Simulation summary

We ran r2SCAN+rVV10 on Cu2CdGeTe4 (I-42m) (at 1 GPa) and found that its volume per atom is 28 A^3/atom. We ran WC on CoGeN2 (P6_3/mmc, #194) and found that its volume per atom is 10 A^3/atom.